Simulation summary

* La2Ce4O11 (C2/m): DFT (r2SCAN) ρ_calc 6.60 g/cm3, energy above the convex hull of competing phases 27 meV per atom, atomization energy per atom 6.92 eV atom⁻¹
* SrLa15Ni8O32 (#1): r2SCAN+U ρ_calc 6.90 g/cm3, energy above the convex hull of competing phases 6 meV per atom
* Cs7Mo3O13 (#11): r2SCAN+U ρ_calc 4.27 g/cm3, energy above the convex hull of competing phases 37 meV per atom
* Sr20Ag17Au16 (#8): r2SCAN+rVV10 ρ_calc 7.78 g/cm3, energy above the convex hull of competing phases 52 meV per atom, atomization energy per atom 3.39 eV atom⁻¹, density of states at the Fermi energy 0.35 per eV per atom
* Na2PtCuAl4Ge2 (#99): DFT (r2SCAN) ρ_calc 5.07 g/cm3, energy above the convex hull of competing phases 108 meV per atom, atomization energy per atom 3.74 eV atom⁻¹, density of states at the Fermi energy 0.33 per eV per atom
* LaAg7Zn5 (#44): DFT (r2SCAN) ρ_calc 8.93 g/cm3, energy above the convex hull of competing phases 5 meV per atom, atomization energy per atom 2.58 eV atom⁻¹, density of states at the Fermi energy 0.38 per eV per atom
* Hf3C2S (#194): DFT (r2SCAN) ρ_calc 11.61 g/cm3, energy above the convex hull of competing phases -7 meV per atom, atomization energy per atom 7.57 eV atom⁻¹, density of states at the Fermi energy 0.15 per eV per atom
* La3Mo2N6 (#139): DFT (r2SCAN) ρ_calc 7.19 g/cm3, energy above the convex hull of competing phases 50 meV per atom, atomization energy per atom 5.96 eV atom⁻¹, density of states at the Fermi energy 0.38 per eV per atom
* Cu2SiTe2Se (#9): r2SCAN+rVV10 ρ_calc 5.69 g/cm3, energy above the convex hull of competing phases 65 meV per atom, atomization energy per atom 3.59 eV atom⁻¹
* monoclinic Gd2O3: r2SCAN+rVV10 ρ_calc 8.41 g/cm3, energy above the convex hull of competing phases 8 meV per atom, atomization energy per atom 7.18 eV atom⁻¹; vs expt.: density = 8.298 g/cm³ (monoclinic)
* ZrCd (Cmcm): DFT-PBEsol ρ_calc 7.79 g/cm3, energy above the convex hull of competing phases 68 meV per atom, density of states at the Fermi energy 0.61 per eV per atom
* Mo5O2S8 (#63): DFT (r2SCAN) ρ_calc 4.71 g/cm3, energy above the convex hull of competing phases 37 meV per atom, atomization energy per atom 5.00 eV atom⁻¹